Calculations on RuIr intermetallic in P-3m1, no. 164 with DFT (PBEsol) yield a resistivity times mean free path, ρλ (in the basal plane) of 4.919 10⁻¹⁶ Ω m² and a resistivity times mean free path, ρλ (along c) of 5.748 10⁻¹⁶ Ω m².
With DFT (r2SCAN), we obtain for β-Sn in I41/amd (at 8 GPa) a resistivity times mean free path, ρλ (in the basal plane) of 8.005 10⁻¹⁶ Ω m² and a resistivity times mean free path, ρλ (along c) of 8.827 10⁻¹⁶ Ω m².
With DFT (PBEsol), we obtain for 1T-PdTe2 (-0.8% (0001) biaxial strain) a resistivity times mean free path, ρλ (in the basal plane) of 12.57 10⁻¹⁶ Ω m², a resistivity times mean free path, ρλ (along c) of 13.14 10⁻¹⁶ Ω m², an energy relative to the unstrained cell of 1.228 meV/atom and a mean in-plane stress, positive in tension of -1.014 GPa.
With DFT (r2SCAN), we obtain for MoCu in P4/mmm (on the lattice of AuCu) a resistivity times mean free path, ρλ (in the basal plane) of 6.313 10⁻¹⁶ Ω m² and a resistivity times mean free path, ρλ (along c) of 12.63 10⁻¹⁶ Ω m².
Calculations on TiMoN2 in P-6m2 with DFT (PBEsol) yield a resistivity times mean free path, ρλ (in the basal plane) of 19.96 10⁻¹⁶ Ω m², a resistivity times mean free path, ρλ (along c) of 59.32 10⁻¹⁶ Ω m², a Poisson's ratio (Hill average) of 0.220, a longitudinal speed of sound in a polycrystal of 9.276 km/s, a transverse speed of sound in a polycrystal of 5.555 km/s and an elastic Debye temperature of 859.8 K.
With DFT (PBEsol), we obtain for WNb2 intermetallic in P-3m1, no. 164 (fixed WMo2 cell) a resistivity times mean free path, ρλ (in the basal plane) of 5.556 10⁻¹⁶ Ω m² and a resistivity times mean free path, ρλ (along c) of 5.478 10⁻¹⁶ Ω m².
Calculations on VAl2 intermetallic in P6/mmm, no. 191 with DFT (PBEsol) yield a resistivity times mean free path, ρλ (in the basal plane) of 12.07 10⁻¹⁶ Ω m² and a resistivity times mean free path, ρλ (along c) of 9.831 10⁻¹⁶ Ω m².
With DFT (PBEsol), we obtain for TiAlRu2 intermetallic in P4/mmm, no. 123 a resistivity times mean free path, ρλ (in the basal plane) of 10.29 10⁻¹⁶ Ω m² and a resistivity times mean free path, ρλ (along c) of 8.790 10⁻¹⁶ Ω m².
Calculations on beta1-NiZn with DFT (PBEsol) yield a resistivity times mean free path, ρλ (in the basal plane) of 13.29 10⁻¹⁶ Ω m² and a resistivity times mean free path, ρλ (along c) of 6.367 10⁻¹⁶ Ω m².
With DFT (PBE), we obtain for rock-salt TiC (under uniaxial strain of -0.5% in the [111] direction) a resistivity times mean free path, ρλ (in the basal plane) of 24.35 10⁻¹⁶ Ω m², a resistivity times mean free path, ρλ (along c) of 21.82 10⁻¹⁶ Ω m², an energy relative to the unstrained cell of 0.342 meV/atom and a uniaxial stress, positive in tension of -2.001 GPa.
With DFT (PBEsol), we obtain for B1 ZrN (-3% (001) biaxial strain) a resistivity times mean free path, ρλ (in the basal plane) of 6.203 10⁻¹⁶ Ω m², a resistivity times mean free path, ρλ (along c) of 6.698 10⁻¹⁶ Ω m², an energy relative to the unstrained cell of 48.27 meV/atom and a mean in-plane stress, positive in tension of -23.83 GPa.
Calculations on aluminum zirconium carbide (AlZrC2) in R-3m, no. 166 (fixed HfZrC2 cell) with DFT (PBEsol) yield a resistivity times mean free path, ρλ (in the basal plane) of 8.063 10⁻¹⁶ Ω m² and a resistivity times mean free path, ρλ (along c) of 10.96 10⁻¹⁶ Ω m².
With DFT (PBE), we obtain for osbornite (TiN) (under uniaxial strain of +2% in the [111] direction) a resistivity times mean free path, ρλ (in the basal plane) of 5.859 10⁻¹⁶ Ω m² and a resistivity times mean free path, ρλ (along c) of 6.286 10⁻¹⁶ Ω m².
Calculations on BaAu2 in P6/mmm with DFT (PBEsol) yield a resistivity times mean free path, ρλ (in the basal plane) of 19.27 10⁻¹⁶ Ω m² and a resistivity times mean free path, ρλ (along c) of 35.08 10⁻¹⁶ Ω m².
With DFT (PBEsol), we obtain for TaRhAl2 intermetallic in P4/mmm, no. 123 (fixed TaRhCo2 cell) a resistivity times mean free path, ρλ (in the basal plane) of 8.182 10⁻¹⁶ Ω m² and a resistivity times mean free path, ρλ (along c) of 14.56 10⁻¹⁶ Ω m².
Calculations on C1 Hf1 N1 Ti1 in P3m1, no. 156 (fixed HfMoCN cell) with DFT (r2SCAN) yield a resistivity times mean free path, ρλ (in the basal plane) of 13.80 10⁻¹⁶ Ω m² and a resistivity times mean free path, ρλ (along c) of 8.070 10⁻¹⁶ Ω m².
With DFT (PBEsol), we obtain for fcc Cu (under uniaxial strain of +1% in the [111] direction) a resistivity times mean free path, ρλ (in the basal plane) of 6.532 10⁻¹⁶ Ω m², a resistivity times mean free path, ρλ (along c) of 6.570 10⁻¹⁶ Ω m², an energy relative to the unstrained cell of 0.688 meV/atom and a uniaxial stress, positive in tension of 2.066 GPa.
Calculations on hexagonal close-packed Os (under 3 GPa) with DFT (r2SCAN) yield a resistivity times mean free path, ρλ (in the basal plane) of 6.479 10⁻¹⁶ Ω m² and a resistivity times mean free path, ρλ (along c) of 4.322 10⁻¹⁶ Ω m².
With DFT (PBEsol), we obtain for C2 Hf2 N1 Zr1 in P-3m1, no. 164 a resistivity times mean free path, ρλ (in the basal plane) of 13.23 10⁻¹⁶ Ω m², a resistivity times mean free path, ρλ (along c) of 24.99 10⁻¹⁶ Ω m², a Poisson's ratio (Hill average) of 0.197, a longitudinal speed of sound in a polycrystal of 6.785 km/s, a transverse speed of sound in a polycrystal of 4.170 km/s and an elastic Debye temperature of 595.8 K.
With DFT (PBEsol), we obtain for B2 ScRu in Pm-3m (+0.5% biaxial strain in the (001) plane) a resistivity times mean free path, ρλ (in the basal plane) of 6.414 10⁻¹⁶ Ω m², a resistivity times mean free path, ρλ (along c) of 6.300 10⁻¹⁶ Ω m², an energy relative to the unstrained cell of 0.662 meV/atom and a mean in-plane stress, positive in tension of 1.356 GPa.
Calculations on Nb2TaC3 in P-3m1 with DFT (PBEsol) yield a resistivity times mean free path, ρλ (in the basal plane) of 7.824 10⁻¹⁶ Ω m², a resistivity times mean free path, ρλ (along c) of 8.098 10⁻¹⁶ Ω m², a Poisson's ratio (Hill average) of 0.228, a longitudinal speed of sound in a polycrystal of 7.811 km/s, a transverse speed of sound in a polycrystal of 4.638 km/s and an elastic Debye temperature of 687.6 K.
With DFT (PBE), we obtain for Al in Fm-3m (+0.75% biaxial strain in the (001) plane) a resistivity times mean free path, ρλ (in the basal plane) of 4.915 10⁻¹⁶ Ω m² and a resistivity times mean free path, ρλ (along c) of 5.071 10⁻¹⁶ Ω m².
With DFT (PBEsol), we obtain for C2 Hf2 N1 Nb1 in P3m1, no. 156 a resistivity times mean free path, ρλ (in the basal plane) of 12.34 10⁻¹⁶ Ω m², a resistivity times mean free path, ρλ (along c) of 18.36 10⁻¹⁶ Ω m², a Poisson's ratio (Hill average) of 0.217, a longitudinal speed of sound in a polycrystal of 6.763 km/s, a transverse speed of sound in a polycrystal of 4.064 km/s and an elastic Debye temperature of 591.2 K.
With DFT (PBEsol), we obtain for L12 Pt3In (-1% (001) biaxial strain) a resistivity times mean free path, ρλ (in the basal plane) of 9.155 10⁻¹⁶ Ω m², a resistivity times mean free path, ρλ (along c) of 9.849 10⁻¹⁶ Ω m², an energy relative to the unstrained cell of 2.794 meV/atom and a mean in-plane stress, positive in tension of -2.838 GPa.
With DFT (PBEsol), we obtain for TiGa3 intermetallic in P4/mmm, no. 123 (fixed TiAl3 cell) a resistivity times mean free path, ρλ (in the basal plane) of 9.678 10⁻¹⁶ Ω m² and a resistivity times mean free path, ρλ (along c) of 10.90 10⁻¹⁶ Ω m².
Calculations on TaAl3 in P4/mmm with DFT (PBEsol) yield a resistivity times mean free path, ρλ (in the basal plane) of 9.650 10⁻¹⁶ Ω m² and a resistivity times mean free path, ρλ (along c) of 17.61 10⁻¹⁶ Ω m².
Calculations on NbRhCoAl intermetallic in P4mm, no. 99 with DFT (PBEsol) yield a resistivity times mean free path, ρλ (in the basal plane) of 8.550 10⁻¹⁶ Ω m², a resistivity times mean free path, ρλ (along c) of 9.135 10⁻¹⁶ Ω m², a Poisson's ratio (Hill average) of 0.296, a longitudinal speed of sound in a polycrystal of 6.392 km/s, a transverse speed of sound in a polycrystal of 3.442 km/s and an elastic Debye temperature of 482.1 K.
Calculations on MoRu2Al intermetallic in P4/mmm, no. 123 (fixed TiRu2Al cell) with DFT (PBEsol) yield a resistivity times mean free path, ρλ (in the basal plane) of 11.23 10⁻¹⁶ Ω m² and a resistivity times mean free path, ρλ (along c) of 8.571 10⁻¹⁶ Ω m².
With DFT (PBEsol), we obtain for C1 N1 Ru1 Ti1 in P3m1, no. 156 (fixed TiHfCN cell) a resistivity times mean free path, ρλ (in the basal plane) of 9.491 10⁻¹⁶ Ω m² and a resistivity times mean free path, ρλ (along c) of 10.59 10⁻¹⁶ Ω m².
With DFT (PBEsol), we obtain for fluorite-type CoSi2 in Fm-3m, no. 225 (under uniaxial strain of +1.5% in the [001] direction) a resistivity times mean free path, ρλ (in the basal plane) of 9.429 10⁻¹⁶ Ω m², a resistivity times mean free path, ρλ (along c) of 9.009 10⁻¹⁶ Ω m², an energy relative to the unstrained cell of 1.174 meV/atom and a uniaxial stress, positive in tension of 2.009 GPa.
With AM05, we obtain for face-centered cubic Ir (uniaxially strained by +3.6% along [001], zero transverse strain) a resistivity times mean free path, ρλ (in the basal plane) of 3.876 10⁻¹⁶ Ω m² and a resistivity times mean free path, ρλ (along c) of 3.588 10⁻¹⁶ Ω m².
Calculations on titanium tungsten carbide (TiWC) in P3m1, no. 156 with DFT (r2SCAN) yield a resistivity times mean free path, ρλ (in the basal plane) of 56.21 10⁻¹⁶ Ω m² and a resistivity times mean free path, ρλ (along c) of 46.10 10⁻¹⁶ Ω m².